DFT results

Calculations on a (11-20)-oriented slab of KRhF₆ (thickness ~8 Å, Cl replacing the outermost F atoms) with PBEsol (remark: doubtful: a missing or small moment may come from starting with too little spin, or none) yield a theoretical lowest direct bandgap of 0.202 eV. With HSEsol, we obtain for a (111)-oriented slab of Pd₂Ni₆N (slab thickness of about 8 Å, indexed in the ordered cell, Ni atoms nearest the surface replaced with V) a theoretical energy gap of 0.0 eV. Calculations on zinc replacing copper in YbCuSb [P6₃/mmc] (1 of 8 replaced) with r²SCAN (remark: doubtful: the average over energy may be far from the value at the Fermi level itself, and can even change the other way) yield a DOS near EF (about ±0.4 eV) of 2.879 states/eV per atom. With r²SCAN, we obtain for CaTi₂In₂Ga₂ [Imm2] a DOS near EF (about ±0.4 eV) of 0.736 states/eV per atom, an arithmetic mean of the Voigt and Reuss shear moduli of 46.94 GPa, a Young's modulus (Voigt–Reuss–Hill average) of 118.0 GPa, an enthalpy of mixing ΔH_mix from the I4/mmm end members CaTi₂Ga₄ and CaTi₂In₄ of 34.29 meV atom⁻¹, an isotropic Poisson ratio (VRH) of 0.256 and an aggregate compressional wave velocity VP of 4.889 km s⁻¹.